A neutral S vacancy in LiSbS3 (R3c) (30-atom cell, from the pure elements) was studied in DFT (r2SCAN) (remark: doubtful: it includes the strain energy of another functional's geometry), where its E_form equals 0.03 eV.